BEEF-vdW on rescaled rev-vdW-DF2 geometries predicts that Ag in place of one Al atom 4.9 Å below the Al/Sc-terminated Al3Sc(111) surface (remark: the same calculation in rev-vdW-DF2 missed its lab check on pure metals) has an Ag-for-Al substitution energy vs. solid silver and aluminum of 0.45 eV. ωB97M-V//ωB97X-D3(BJ) predicts that the gas-phase dissociation AlOI⁻ → AlI + O⁻ (remark: not checked against measurements) has an energy of dissociation at 0 K of 4.59 eV. optB88-vdW//rev-vdW-DF2 gives the CH3CHCHC/Ru(10-11) adsorption system (remark: the same calculation in rev-vdW-DF2 missed its lab check) a formation energy relative to CH4(g) and H2(g) of 2.37 eV. HSE06 predicts that Al on Si's site in Si2ON2 (Cmc21) (remark: a lower state may be missing; not checked against measurements) has an emission FWHM at 300 K for electron capture in charge state 0 of 0.77 eV. DD-RSH-CAM predicts that In-site Pb in cubic In2O3 (24d site, 6-fold O coordination, mean distance 2.19 Å) has a Pb–O nearest-neighbour bond length for charge +1 of 2.12 angstrom and a Δr(Pb) from the lattice site, q = +1 of 0.01 angstrom. r2SCAN predicts that a defect pair of an O vacancy and a Si vacancy in α-quartz SiO2 (P3_221) (spin magnetic moments of 0 and 1 μB in charge states +2 and +1, respectively, metastable in charge state +2) (remark: a lower electronic state was found; it has rearranged away from the named sites; one charge is never the lowest (negative U); an unsure charge correction; less sure for a partly filled level; one charge would lose its carrier to a band; this method missed its lab check) has a (+2/+1) CTL above the VBM of -0.32 eV and a (+2/+1) CTL below the CBM of 6.93 eV. r²SCAN on an unrelaxed geometry taken from a crystal predicts that gaseous Ti(C14H16Ge) (C14H16Ge has SMILES [CH3][Ge]([CH3])([C]1=CC=CC=C[CH-]1)[c-]1cccc1) (from the crystal with space group Pnma, 4 formula units per primitive cell) has an energy of the S = 1 state relative to the S = 0 state of 131 kJ/mol. DD-PBE0 on HSE06 geometries predicts that a defect pair of Si-site P and a C vacancy in 4H-SiC (4H polytype, charge +2, spin 1/2, on the quasi-cubic site of C and the quasi-cubic site of Si, about C3v symmetry, nucleus: P with 3 C at 1.81 Å, part of the defect and with the most spin) (remark: the isotropic part lacks core polarization) has an isotropic component of the phosphorus-31 hyperfine tensor of 987 MHz and a dipolar ³¹P hyperfine coupling T (A∥ = A_iso + 2T) of 141 MHz. PBEsol predicts that a 2-atom Ir cluster on monolayer MoS2 (lowest form found, unreacted with the surface) (remark: the same calculation in r2SCAN+rVV10 missed its lab check; rests on an intact structure that is metastable against reacting with the surface) has a binding energy per atom relative to isolated adatoms (positive = bound) of 0.68 eV, a binding energy of one atom to the rest of the adsorbed cluster, relative to an isolated adatom (positive if bound) of 1.36 eV, a formation energy per atom relative to the bulk metal of 3.61 eV and an Eb/n relative to isolated gas-phase atoms (positive = bound) of 4.76 eV. HSE06 on r²SCAN geometries predicts that an O atom (bonded to 2 Ga and 1 Zn; 2.48 Å from the defect) at interstitial H (charge -1; as H on metal; nearest metals Ga at 1.7 Å, In at 2.3 Å, Ga at 2.5 Å, Ga at 2.6 Å and Zn at 3.1 Å) in InGaZnO4 quenched into the amorphous state at 270 K ps⁻¹ (remark: such values missed their lab check; a learned potential made the glass; usually not the lowest form at this charge) has a C_Q(¹⁷O) of 5.12 MHz. RPBE on rescaled r²SCAN geometries gives a free-standing 0.58 nm diameter [110] nanowire of MoSi2 (I4/mmm) (9-atom Mo3Si6 repeat unit, axial transport at 300 K) (remark: not checked against measurements; partly reconstructed from the ideal cut) a ballistic conductance G with a rigid -0.2 eV shift of the Fermi level of 2.22 G₀, a ballistic conductance G with a rigid -0.1 eV shift of the Fermi level of 0.799 G₀, a ballistic conductance G with a rigid +0.1 eV shift of the Fermi level of 0.818 G₀ and a ballistic conductance G with a rigid +0.2 eV shift of the Fermi level of 1.98 G₀. PBEsol ΔSCF on r²SCAN+rVV10 geometries predicts that a C atom (bonded to 3 H, N and Hf) of intact adsorbed Hf(NEtMe)4 on hydroxylated monoclinic HfO2(-111), with 2.3 terminal OH and 2.3 bridging OH per nm² (coverage 0.76 per nm²) (remark: not checked against measurements) has a C 1s core-level shift relative to C bonded to 3 H and one N in gas-phase Hf(NEtMe)4 of -0.95 eV. ωB97M-V//ωB97X-D3(BJ) predicts that the gas-phase dissociation CF3COMe⁻ → CF3CO⁻ + CH3 (parent molecule: 1,1,1-trifluoroacetone) (remark: not checked against measurements) has an energy of dissociation at 0 K of 2.39 eV. ωB97M-V//ωB97X-D3(BJ) predicts that gaseous Ru(NMe2)3⁺ (cation of: tris(dimethylamido)ruthenium) has a lowest-energy spin multiplicity of 1. r²SCAN+SOC + Boltzmann transport predicts that CaCu5-type YCu5 (P6/mmm) (remark: the same calculation in r2SCAN missed its lab check) has a ρa(295 K), phonon-limited of 12.0 micro-ohm cm, a phonon-limited electrical resistivity along c at 295 K of 5.50 micro-ohm cm and a phonon-limited electrical resistivity at 295 K, averaged over directions of 8.61 micro-ohm cm. ωB97M-V/SMD//B3LYP-D4 gives the first transition state in the aqueous cleavage of the Hf-N bond of Hf(OH)3-NHHf(OH)3 (a cluster model of the oxidised surface of a nitride of Hf) by HF with H3O⁺ (3 further explicit waters, etchant at 1 mol/L, its parts already together, a path on which the metal first binds the new group; at this point: Hf-F forms) a Hf(central)–N(leaving) Wiberg index of 0.50, a central Hf atomic charge (IAO) of 1.76 e, a net atomic charge of the leaving N from IAO population analysis of -0.96 e and a Wiberg bond order (WBO) of the forming hafnium–fluorine bond of 0.10. r²SCAN+rVV10 gives rutile-structured TiO2 with Al-for-Ti and F-for-O substitutions (1 and 1, respectively, per 8-f.u. supercell) ((101) epilayer commensurately strained on MoO2, most stable atomic arrangement identified, sp. gr. P1, crystallographic axes of ideal rutile) (remark: not checked against measurements; functionals disagree on how polar it is; for one orientation of the dopants; the cell is polar, so this may be a frozen ferroelectric's response; undoped rutile TiO2 comes out much too soft; includes local shifts around the defects) a point-charge polarization with formal ionic charges of 8.7 μC/cm2. HSE06 gives a defect pair of Zn-site Cu and an interstitial H atom in wurtzite ZnO (P6_3mc) (charge +1, spin 1/2, about Cs symmetry, nucleus: Zn with 4 O at 1.96 to 2.02 Å, 3.04 Å from the atom with the most spin, mean of 2 alike) (remark: the isotropic part lacks core polarization) a ⁶⁷Zn Fermi contact parameter a of -2.24 MHz and a ⁶⁷Zn dipolar hyperfine coupling T (A∥ = a_iso + 2T) of -0.22 MHz. r²SCAN+rVV10 predicts that the reaction SiH2Cl2(g) → SiHCl2* + H* (dissociative adsorption; SiHCl2 goes to the As atom and H to the Si atom) at the two atoms of one dimer (bare Si and bare As) on clean silicon (001) surface with a 2×1 reconstruction (2.36 nm² supercell) (remark: not checked against measurements) has an adsorption energy of the reactant before it reacts (negative values mean binding) of -0.46 eV and an energy of the product relative to the separated reactants of -1.25 eV. rev-vdW-DF2//r²SCAN+rVV10 predicts that the etch step *TiCl2 + *O + HF(g) + H2O(g) → *TiCl2-F + *O-H + H2O(g) (HF splitting its H-F bond over TiCl2 and O, with H2O as the proton's relay) on chlorinated rutile TiO2(110), with 2.6 terminal Cl and 2.6 bridging Cl per nm² (at a site where one Ti atom starts bonded to O at 1.83, O at 1.84, O at 1.96, O at 2.01, Cl at 2.47, Cl at 2.50 Å, 1.15 nm² cell) (remark: not checked against measurements; includes the strain of a crowded layer; other bonds change too; sensitive to the slab's thickness; the product isn't quite the equation's) has a ΔE (separated reactants → separated products) of -0.45 eV, a reaction energy from the separated reactants to the adsorbed products, before desorption of -1.23 eV and a product desorption energy of 0.78 eV. LDA predicts that t-Hf0.5Zr0.5O2 (space group P42/nmc) with 12.5% Nb on the cation sublattice and 3.12% compensating cation vacancies per cation site (fully relaxed, single Zr14Hf13Nb4O64 SQS) (remark: the same calculation in r2SCAN+rVV10 missed its lab check; the tetragonal cell is distorted, and is tetragonal only on average) has an E − E_Pca2_1 of 25.5 meV per formula unit. HSE06 (partly with r²SCAN force constants) + T-matrix and Boltzmann transport gives As on Mg's site in MgO (Fm-3m) (charge +1, no free-carrier scattering, 1e20 defects/cm³, 300 K, relaxation-time approximation) (remark: the same calculation in r2SCAN missed its lab check on dopants that give free carriers; the defect's scattering is probably a little low) a cut-off frequency below which phonon modes account for 50% of the lattice heat conduction of 6.1 THz and a phonon mean free path Λ corresponding to a normalized cumulative thermal conductivity of 50% of 35 nm. optB88-vdW//r²SCAN+rVV10 predicts that the reaction Mo(MeCp)(CO)2(NO) → Mo(MeCp)(CO)(NO)* + CO (Mo(MeCp)(CO)2(NO) = dicarbonyl(methylcyclopentadienyl)(nitrosyl)molybdenum) at a full inhibitor layer of (dimethylamino)trimethylsilane (bound by SiMe3(NMe2) + H* → SiC3H9* + C2H7N; 2.7 per nm²) on a-Al2O3 (7.2 OH/nm²) (surface cell area 1.11 nm²) (remark: not checked against measurements; an unconfirmed saddle; one patch of a glass that a learned potential made; the slab has a lower form) has a saddle-point energy relative to the isolated reactants of 1.73 eV, an ETS − EIS, with the adsorbed state as initial state (IS) of 2.67 eV and an increase in TS energy caused by the inhibitor, relative to the uninhibited surface, each at its best site of 1.69 eV. PBE0-D3(BJ)//ωB97X-D3(BJ) gives Cl⁺ fragment ion production via e⁻ + MoSCl2 → MoSCl + Cl⁺ + 2e⁻ in the gas phase (remark: not checked against measurements) a 0 K thermochemical threshold energy of 17.08 eV. ωB97M-V//ωB97X-D3(BJ) predicts that gaseous TiCl(OH) (name: chloro(hydroxo)titanium) has a weight of Ti-centered 4s orbitals in the relaxed anion's excess-electron orbital of 60 %, a weight of Ti-centered 3d orbitals in the relaxed anion's excess-electron orbital of 35 %, an excess-electron orbital weight outside the occupied free-atom shells (relaxed anion) of 5 % and an RMS orbital radius of the additional electron in the relaxed negative ion of 2.2 angstrom. optB88-vdW//rev-vdW-DF2 predicts that MoCl5(ads) → MoCl4(ads) + Cl(ads) on Si-terminated Mo3Si(110) (remark: the same calculation in rev-vdW-DF2 missed its lab check; the saddle has no imaginary mode on a rigid slab; it probably has a faster way to split) has a reaction barrier measured from the adsorbed reactant of 0.14 eV and an energy of the activated complex relative to the reactant in the gas phase of -3.50 eV. r²SCAN+rVV10 predicts that the reaction Si-H* + HfCp(NMe2)3 → Si-Hf(C5H5)(NMe2)2* + HNMe2 (ligand exchange on a hydrogen-ended surface) on Si(100)-(2×1), with one H on each dimer atom (1.18 nm² cell) has a product-state bond length of the newly formed Hf–Si bond of 2.82 angstrom. r2SCAN predicts that Mg segregant at the Al-terminated Mo(110)/α-Al2O3(0001) coincidence interface (0.77 nm² of interface per solute atom, surface cell ratio 11:4, relative rotation 7.1°, residual Al2O3 strain 2.4% / -3.9%) (remark: not checked against measurements; an idealized interface, with no sites tried inside the Al2O3; the cell's two interfaces act on each other across the thin layer) has an impurity segregation energy from substitutional solution in bulk molybdenum, energetically most favourable site (negative if bound) of -2.28 eV. PBEsol (partly with r²SCAN force constants) + T-matrix and Boltzmann transport gives a vacancy on Al's site in zinc-blende AlAs (charge state -3, free-carrier scattering neglected) (remark: the same calculation in r2SCAN missed its lab check on dopants that give free carriers; the defect's scattering is probably a little low; the change in the bonds probably reaches beyond the atoms calculated; a lower structure may have been missed; this charge state may not be the stable one) a lattice thermal conductivity κL (300 K, 1e17 defects/cm³) of 70.2 W/(m K), a kL (300 K, defect conc. 1e18 cm⁻³) of 67.4 W/(m K), a phonon contribution to the thermal conductivity at 300 K with 1 × 10¹⁹ defects per cm³ of 51.8 W/(m K), a lattice contribution to the thermal conductivity at 300 K with 1 × 10²⁰ defects per cm³ of 23.7 W/(m K) and a kL (300 K, defect conc. 1e21 cm⁻³) of 8.07 W/(m K). r²SCAN+rVV10 gives the band of the O-H stretch of OH bonded to three La (8 modes per cell) on hydroxyl-terminated hexagonal La2O3(0001) with a surface OH density of 10.0 nm⁻² (1.2 nm² surface cell) (remark: such values missed their lab check in r2SCAN+rVV10; one of several forms of this termination) an intensity-weighted centroid of the harmonic frequencies of 3782 1/cm, an anharmonic wavenumber ν̃_anh (Morse approximation) of 3593 1/cm and a harmonic wavenumber after deuteration (H → D) of 2753 1/cm. DD-r²SCAN gives Al-site P in wurtzite AlN (P6_3mc) (most stable configuration of each charge state) (remark: not checked against measurements) a relaxation volume of the defect with charge +2, electron chemical potential at the VBM of -4.3 Å^3, a ΔV_rel (q = +2, EF = EC) of 9.7 Å^3, a strain derivative of the defect formation energy, dE_f/dε, for biaxial tension in the (001) plane, q = +2, EF at the VBM of 303 meV/% and a formation energy change per unit tensile strain under [100] uniaxial stress, q = +2, EF at the valence band maximum of 108 meV/%. RPBE//PBE0-D3(BJ) gives the gas-phase reaction Al(C2H5)2(dmap) → Al(CH3N(CH3)CHCH(CH3)O)(C2H5) + C2H6 (dmap: 1-dimethylamino-2-propoxide) (remark: not checked against measurements) a ΔH_rxn at 298 K of 101.9 kJ mol⁻¹.